First-principles data

Task: estimate the ωB97M-V//ωB97X-D3(BJ) result for gas-phase ligand exchange between Mo(CH₂CHCH₂)₄ and AlH₃ to form MoH(CH₂CHCH₂)₃ and AlH₂(CH₂CHCH₂) (remark: not checked against measurements; a lower saddle may exist; one step's saddle wasn't found in DFT).
Answer: enthalpy of the singlet transition state for step 1 of 2 relative to the separated reactants at 298 K 23.6 kJ mol⁻¹

Task: estimate the transition-state theory on RPBE//r2SCAN+rVV10 result for the etch step (*Ge)Ge(OH)3 + HF(g) → *GeH + GeF(OH)3(g) (HF breaking the last Ge-Ge back bond; once the site has reacted with 2 H2O) on Ge(111):H (1 H per top Ge) (simulation cell of 1.25 nm²) (remark: r2SCAN+rVV10 missed its lab check on barriers).
Answer: log₁₀[r(1 Torr, 25 °C)/s⁻¹] for reaction from the gas phase (r per free site) -25.4, log₁₀[r(1 Torr, 250 °C)/s⁻¹] for reaction from the gas phase (r per free site) -13.5, log₁₀[r(1 Torr, 600 °C)/s⁻¹] for reaction from the gas phase (r per free site) -7.0, log10 of the rate constant in s⁻¹ for passage from the adsorbed state through the TS at 25 °C -19.4 and log10 of the rate constant in s⁻¹ for passage from the adsorbed state through the TS at 250 °C -5.8

Task: estimate the r2SCAN+rVV10//rev-vdW-DF2 result for the TiF₃–F bond-breaking step TiF₄* → TiF₃* + F* on Al-terminated Al₃Ti(110) with 5.7 C₂H₅ nm⁻² preadsorbed (in-plane cell area 1.4 nm²) (remark: the same calculation in rev-vdW-DF2 missed its lab check on clean surfaces' barriers; the surface itself rearranges; the layer rearranges into a higher form than its reference, and a lower one may exist; an adsorbed state may be short-lived; the barrier may be too high, as the path starts above the reactants' lowest state; the saddle has no imaginary mode on a rigid slab).
Answer: transition-state energy relative to the adsorbed reactant 0.64 eV

Task: estimate the rev-vdW-DF2 result for CCHCHCC* → CHCC* + CHC* on Cu(111) (remark: not checked against measurements).
Answer: reaction energy at infinite separation of the adsorbed species 1.47 eV

Task: estimate the HSE06 result for N at the C position paired with Ti at the Si position in 4H-SiC (energetically preferred configuration in each charge state) (remark: not checked against measurements).
Answer: algebraically smallest eigenvalue of P_ij, the elastic dipole tensor, in the 0 charge state (positive if the crystal expands) -0.4 eV, intermediate principal elastic dipole component, charge 0 (sign convention: positive = expansive) 7.6 eV and largest eigenvalue of the defect force-dipole tensor at charge 0 (positive when the defect expands the lattice) 10.7 eV

Task: estimate the optB88-vdW//rev-vdW-DF2 result for OOH* on Mo(110) at an EtCp precoverage of 2.3 nm⁻² (in-plane cell area 1.75 nm²) (remark: the same calculation in rev-vdW-DF2 missed its lab check on clean surfaces; includes a transfer of charge that depends on the cell, and is probably overstated; an adsorbed state may be short-lived; only a state on top of the layer, and a chemisorbed one may have been missed).
Answer: energy of formation from H₂O(g) and H₂(g) 4.18 eV

Q: What does LC-ωPBE-D3(BJ)/SMD//B3LYP-D4 give for the aqueous cleavage of the Si-O bond of Si(OH)-O at a corner of the cube Si8O12, whose other corners bear H (a cluster model of SiO2) by H3PO4 (3 additional explicit water molecules, 1 M etchant, associative mechanism) (remark: this method missed its lab check)?
A: The ΔG_PC relative to isolated reactants (T = 25 °C) is 23.6 kJ mol⁻¹.

Q: What does ωB97M-V//ωB97X-D3(BJ) give for gaseous Co(SiH3)(CO)3 (name: tricarbonyl(silyl)cobalt) (remark: not checked against measurements; unsure, as CCSD(T) disagrees; the double hybrid and the other functionals disagree)?
A: The ionisation energy (vertical) is 7.92 eV and the IP_ad (cation rearranges during geometry optimization) is 7.13 eV.

Task: estimate the RPBE result for Al diffusion in bulk Rh (remark: the same calculation in r2SCAN missed its lab check).
Answer: substitutional Al energy relative to the most stable Al site there 0.00 eV and energy difference between the substitutional Al–vacancy pair on Rh sites and the most stable state of Al there 1.66 eV

Q: What does binary-encounter-Bethe (BEB) theory on Hartree-Fock orbitals with an ωB97M-V threshold give for gaseous Ti(CF3)4 (name: tetrakis(trifluoromethyl)titanium) (remark: not checked against measurements; its ionization threshold is unsure)?
A: The total electron impact ionisation cross-section at 12 eV is 0.0213 Å², the total electron impact ionisation cross-section at 15 eV is 0.297 Å², the total electron impact ionisation cross-section at 20 eV is 1.31 Å², the total electron impact ionisation cross-section at 30 eV is 6.31 Å², the total electron impact ionisation cross-section at 50 eV is 13.1 Å² and the total electron impact ionisation cross-section at 70 eV is 16.4 Å².

Q: What does optB86b-vdW give for an antiparallel bilayer of WGe2N4 in AbBcBbA BaAcAaB stacking (stacking written from the bottom layer up, anion sites capitalized) (remark: not checked against measurements)?
A: The vertical distance between the nearest atomic planes of adjacent layers is 2.781 Å, the interlayer shear mode frequency in the rigid-layer approximation is 18.9 cm⁻¹ and the rigid-layer LBM frequency is 26.3 cm⁻¹.

Q: What does ωB97M-V/SMD//B3LYP-D4 give for the aqueous cleavage of the Ge-Si bond of Ge(OH)2-Si on an edge of a ten-atom cage cut from silicon and capped with H, as on a (100) face, with Si elsewhere (a cluster model of SiGe) by F⁻ (3 further explicit waters, etchant at 1 mol/L, associative path) (remark: this method missed its lab check)?
A: The free energy of the pre-reaction complex with respect to the isolated reactants at 25 °C is 20.1 kJ mol⁻¹, the G_rel of the 1st TS (forming Ge–F bond, 25 °C, zero at separated reactants) is 44.7 kJ mol⁻¹, the ΔG(INT1, adduct) at 25 °C relative to separated reactants is 29.8 kJ mol⁻¹, the relative Gibbs energy ΔG of INT2 (bond cleaved, incoming group bound to the central atom, 25 °C, separated reactants as zero) is 93.1 kJ mol⁻¹, the Gibbs free energy of TS3 (H transfer) relative to the separated reactants at 25 °C is 117.4 kJ mol⁻¹ and the ΔG_PC relative to isolated reactants (T = 25 °C) is 43.3 kJ mol⁻¹.

Task: estimate the G₀W₀@r2SCAN + r2SCAN relaxation energies result for Au at the La position in rhombohedral perovskite LaAlO₃ (remark: spin-orbit coupling matters here, and is left out; less sure for a partly filled d or f shell; r2SCAN misplaces the host's 4f levels; a lower state may be missing; the host's gap may be too narrow; not converged with the cell's size; not checked against measurements).
Answer: (0/2−) level relative to the valence band maximum 1.62 eV

Q: What does HSE06-D3//r2SCAN+rVV10 give for CF₂ on (2×2)-reconstructed GaAs(100) terminated in As–S bonded pairs (intact molecule, surface coverage 0.78 nm^-2) (remark: not checked against measurements; at best metastable, as a reacted form is lower in r2SCAN+rVV10; a bond of the surface opens)?
A: The binding energy to the surface (negative if bound) is -1.55 eV.

Q: What does HSE06 on r2SCAN geometries give for an In atom (bonded to 6 O; 2.77 Å from the defect) at an O vacancy with one H 2.6 Å away (charge -1; as H on metal; the missing O was bonded to 1 In and 2 Ga; the metals nearest to the vacant site are Ga at 1.4 Å, In at 1.9 Å, Ga at 2.1 Å, Zn at 3.1 Å and Ga at 3.4 Å) in a-InGaZnO (In:Ga:Zn = 1:4:1) (remark: such values missed their lab check, which had only other elements; a learned potential made the glass; metals trap two of the electrons, and in HSE06 such forms are almost never as stable as charge +1)?
A: The ¹¹⁵In C_Q is 175 MHz.

Task: estimate the r2SCAN result for O at an interstitial site paired with O at an interstitial site in β-Si₃N₄ (space group P6₃/m) (μ_tot(q = -1) = 1 μB, μ_tot(q = -2) = 0 μB) (remark: such energies were too low in their lab check).
Answer: vertical emission energy for radiative capture of an electron by the defect in charge state -1 1.59 eV and optical ionization energy (vertical) for hole detrapping from charge -1 3.39 eV

Q: What does r2SCAN + T-matrix and Boltzmann transport give for N at the O position in B4 ZnO (1 × 10^20 defects per cm^3, each with charge +1 and 2 unpaired electrons, no scattering by free carriers, mean over crystal directions) (remark: this method missed its lab check on dopants that give free carriers; the defect's scattering is probably a little low; leaves out scattering by the defect's spin or reorientation; sensitive to a small gap between the defect's levels)?
A: The κ_lat at 300 K with boundary scattering (L = 20 nm) is 9.65 W m-1 K-1, the κ_lat at 300 K with boundary scattering (L = 100 nm) is 17.3 W m-1 K-1 and the κ_lat at 300 K with boundary scattering (L = 1000 nm) is 25.9 W m-1 K-1.

Q: What does RPBE on rescaled r2SCAN geometries give for He trapped at a vacancy of Ti in TiAl (space group P4/mmm) (He next to 4 Ti and 8 Al) (remark: not checked against measurements; run without spin, though r2SCAN would give the crystal moments)?
A: The vacancy trapping energy of interstitial helium neglecting zero-point energy (positive when trapping is favorable) is 2.38 eV and the He–vacancy binding energy (relative to interstitial He, positive for attraction, with r2SCAN ZPE correction) is 2.43 eV.

Q: What does r2SCAN give for Cr at an interstitial site in GaAl₇N₈ (space group Cm) (ordered alloy) (remark: a lower state may be missing)?
A: The m_loc(Cr), q = -2, PAW-sphere projection is 3.01 μB.

Q: What does HSE06 give for Ca at the Hf position paired with S at the O position in monoclinic HfO₂ (space group P2₁/c) (charge +1, spin 1/2, on the O site with 3 Hf at a mean 2.08 Å, about C1 symmetry, nucleus: O with 1 S at 2.09 Å and 3 Hf at 2.15 to 2.20 Å, 2.09 Å from the atom with the most spin) (remark: this charge is never the stable one)?
A: The ¹⁷O A-tensor eigenvalue of smallest magnitude is -16.6 MHz, the ¹⁷O A-tensor eigenvalue of intermediate magnitude is -17.5 MHz, the ¹⁷O A-tensor eigenvalue of largest magnitude is -136 MHz and the core spin-polarisation contribution to A_iso(¹⁷O) is 33.5 MHz.

Task: estimate the DD-PBE0 on r2SCAN geometries result for an extra Ag atom in amorphous LaAlO3 (mean over cells' lowest sites) (remark: not checked against measurements; a learned potential made the glass).
Answer: (+/−) level relative to the valence band maximum 4.46 eV

Task: estimate the r2SCAN+rVV10 result for the reaction O-H* + Sn(OtBu)4 → O-Sn(OtBu)3* + tBuOH (first ligand exchange) on hydroxylated rutile SnO₂(110) with 4.7 terminal and 4.7 bridging OH groups per nm² (A = 1.29 nm² per surface cell) (remark: not checked against measurements; crowded by its periodic images; sensitive to the slab's thickness).
Answer: energy of adsorption before reaction, with negative values for bound states -1.21 eV

Q: What does r2SCAN give for Re diffusing by the vacancy mechanism in Hf (space group P6₃/mmc) (occupying the Hf lattice site, associated with a missing Hf atom)?
A: The m_Re, lowest-energy state is 0 μB, the relaxation volume in the lowest-energy state is -18.4 Å3 and the closest Re-Hf contact in the lowest-energy structure is 2.78 Å.

Q: What does r2SCAN give for a hydroxyl's O at interstitial H (charge +1) in amorphous In-Zn mixed oxide with a molar In-to-Zn ratio of 1:1 (remark: such values missed their lab check; a learned potential made the glass; some sites aren't minima in HSE06; some sites include a lasting rearrangement of the glass)?
A: The unsigned ¹⁷O QCC (C_Q), avg. of the 6 O(1 In, 2 Zn) sites is 5.30 MHz and the size of the quadrupole coupling C_Q of ¹⁷O, mean over the 4 sites where it's bonded to 3 Zn is 4.14 MHz.

Q: What does rev-vdW-DF2 give for the reaction Ru(acac)2(CO)₂* → Ru(acac)(CO)₂* + acac* on Ru(0001) precovered with 3.8 NH per nm² (1.59 nm² cell, acac: acetylacetonate) (remark: DFT didn't follow the whole path)?
A: The transition-state Ru–O bond length for the bond being broken is 2.22 Å, the transition-state imaginary-mode wavenumber with immobile slab atoms, sign dropped is 38 cm⁻¹, the q_ads(TS), net Bader charge is -1.55 e and the E_ZPE(TS) − E_ZPE(IS) is -0.06 eV.

Q: What does TASK on r2SCAN+rVV10 geometries give for a shorted capacitor of polar (Pca21) Hf0.5Zr0.5O2 (001) between Ti-ended TiN(111) electrodes (8 cation planes thick, ordered alloy, rock-salt TiN strained to fit the film, abrupt single-domain model, polarization counted from cubic fluorite, with 1/2 O added for each outermost cation at its top interface) (remark: not checked against measurements; electrons in the film probably pin an interface's barrier; such voltages were far off in lab checks, mostly with the wrong sign)?
A: The built-in bias from the top-minus-bottom electron barrier difference at zero electric displacement is -0.07 V.

Q: What does r2SCAN give for an O atom (bonded to 4 Zn; 1.51 Å from the defect) at an O vacancy holding one H (charge +1; as H on metal; the missing O was bonded to 1 Ga and 3 Zn; nearest metals Zn at 1.9 Å, Ga at 2.0 Å, Zn at 2.0 Å, Zn at 2.4 Å and Zn at 3.1 Å) in amorphous Ga-Zn mixed oxide with a molar Ga-to-Zn ratio of 1:5 (remark: not checked against measurements; a learned potential made the glass; without the cell's charged background, about 0.2 eV higher per unit of positive charge; with the core hole its sign may differ)?
A: The O 1s binding energy shift in the initial-state approximation, relative to the O mean in the pristine film is -0.03 eV and the initial-state ΔBE(O 1s) vs. the same atom without the defect is 0.36 eV.

Q: What does optB88-vdW//rev-vdW-DF2 give for Al(CH₃)F* → Al(CH₃)* + F* on Al/Rh-terminated RhAl(110) with 6.9 Al(CH₃)/nm² preadsorbed (in-plane cell area 1.01 nm²) (remark: the same calculation in rev-vdW-DF2 missed its lab check on clean surfaces' barriers; the layer rearranges into a higher form than its reference, and a lower one may exist; an adsorbed state may be short-lived; the saddle has no imaginary mode on a rigid slab; the surface itself rearranges)?
A: The transition-state energy relative to the adsorbed reactant is 1.43 eV.

Task: estimate the r2SCAN result for an O atom (bonded to 3 Ga; 2.90 Å from the defect) at an O vacancy holding one H (charge +1; as H on metal; the missing O was bonded to 3 Ga; nearest metals Ga at 1.8 Å, Ga at 2.3 Å, Ga at 3.1 Å, Zn at 3.1 Å and Ga at 3.5 Å) in amorphous Ga-Zn mixed oxide with a molar Ga-to-Zn ratio of 5:1 (remark: such values missed their lab check; a learned potential made the glass).
Answer: electric quadrupole coupling constant C_Q of the O-17 nucleus 5.73 MHz and electric field gradient asymmetry parameter 0.19

Q: What does r2SCAN on r2SCAN+rVV10 geometries give for one Ar atom in amorphous phase of HfAl₂O₅ (at one cell's bottleneck, in a ring of 4 Al, 1 Hf and 5 O atoms, centred 1.89 Å from the nearest atom of the undisturbed glass, closest contact Ar to Al 2.35 Å) (remark: not checked against measurements; a learned potential made the glass; bonds of the glass change; one of the path's saddles is unconfirmed, so the barrier may be too low)?
A: The E_a for permeation (highest transition state on the easiest route through the glass vs. the free gas) is 5.22 eV and the diffusion activation energy E_D (maximum along the most favourable pathway through the glass, measured from the most stable site) is 3.84 eV.

Q: What does r2SCAN give for an O atom (bonded to 2 In and 1 Ga; 3.96 Å from the defect) at an O vacancy with one H 2.2 Å away (charge -1; as H on metal; the missing O was bonded to 2 Ga and 1 Zn; the metals nearest to the vacant site are Ga at 1.6 Å, Ga at 1.6 Å, Zn at 2.1 Å, Ga at 3.2 Å and Zn at 3.4 Å) in amorphous InGaZnO₄ quenched at 3 K/ps (remark: such values missed their lab check; a learned potential made the glass; metals trap two of the electrons, and in HSE06 such forms are almost never as stable as charge +1)?
A: The electric quadrupole coupling constant C_Q of the O-17 nucleus is 5.71 MHz and the electric field gradient asymmetry parameter is 0.31.

Task: estimate the ωB97M-V/C-PCM//B3LYP-D4 result for the aqueous cleavage of the Ti-O bond of Ti(OSiH3)2(OH)-OSiH3 (a cluster model of a silicate of Ti) by HF (3 further explicit waters, etchant at 1 mol/L, a path on which the metal first binds the new group) (remark: this method missed its lab check; includes the metal's uptake of water; the metal may hold too few waters; forms with a further bridge, which can be much lower, were left out).
Answer: free energy of the pre-reaction complex with respect to the isolated reactants at 25 °C 5.3 kJ mol⁻¹, G(TS1) − G(separated reactants) for Ti–F bond formation with H transfer at 25 °C 35.5 kJ mol⁻¹, relative Gibbs energy of intermediate 1 (bond intact, new group other than H2O on the metal center, 25 °C, separated reactants = 0) -35.2 kJ mol⁻¹, TS2 free energy referenced to the free reactants (H-transfer step, T = 25 °C) 17.9 kJ mol⁻¹, ΔG of the second intermediate vs. separated reactants (bond intact, new ligand other than H2O on the metal, 25 °C) -6.3 kJ mol⁻¹ and G_rel of the 3rd TS (Ti-O bond-breaking step, T = 25 °C, zero at isolated reactants) 16.4 kJ mol⁻¹